Simulation summary

Task: estimate the r2SCAN result for Sc4Ir7Si6 [#229].
Answer: mean CLTE (1000 K) 8.4 10⁻⁶/K and mean CLTE (1300 K) 8.5 10⁻⁶/K

Task: estimate the r2SCAN+U+rVV10 result for Cs3Mo2Cl9 [#194] (calculated at 300 K).
Answer: phonon frequency at which cumulative κ_lat reaches 50% of the total 23 cm-1 and phonon frequency at which cumulative κ_lat reaches 90% of the total 53 cm-1

Q: What does r2SCAN give for Na6CoSe4 [#186]?
A: The isochoric specific heat capacity (298 K) is 0.513 J g⁻¹ K⁻¹.

Task: estimate the r2SCAN+rVV10 and r2SCAN result for ordered CdSe0.8S0.2 [#156].
Answer: mean energy of the longitudinal polar phonons 28 meV